First-principles data

Compound  System  Functional  Remark  Result
pristine Cu(111)  band of the S-C stretch of CH2 bonded to C and S (mixed with the skeletal bend at CH2 bonded to C and S; one mode per cell) at the reacting site after the step EtSH → SEt* + H* (EtSH dissociates at a bond to H), in-plane cell area of 0.9 nm²  rev-vdW-DF2  such values missed their lab check in r2SCAN+rVV10; the product may have lower forms  ν̃_harm 583 cm^-1
wurtzite GaN with Mg on 25% of the cation sites and Ge on 25% of the cation sites  stress-free, one quasi-random Ga24Mg12Ge12N48 cell  DFT (PBEsol)  not checked against measurements  longitudinal acoustic velocity along c (open circuit) 7.81 km/s
Si(110) covered with adsorbed hydrogen  neutral In atom on Si's site, in-plane supercell area of 1.25 nm²  r2SCAN+rVV10  its k-points omit Γ, so the gap may be too wide  highest occupied level of the slab (with In in the top atomic layer, without that site's H, relative to vacuum) -4.91 eV; lowest unoccupied level of the slab (with In in the top atomic layer, without that site's H, relative to vacuum) -3.47 eV
Ru(CH3CH)Cp(CO)2 adsorbed on Ru(0001)  -  rev-vdW-DF2  this method missed its lab check; some starts fell apart, so it may be short-lived  energy of formation from Ru(s), CH4(g), H2O(g) and H2(g) 8.31 eV